Calculated properties

- Ru(0001)-p(2×2)-O (θ = 1/4, hcp sites), O atom (bonded to P, and to Ru of the surface) of intact adsorbed BuPO3H2, coverage = 0.57/nm2: r²SCAN ΔSCF on r²SCAN+rVV10 geometries (remark: its lab check passed, but had no case like this) EB(O 1s) (EF = 0, calibrated to one experimental line) 531.10 eV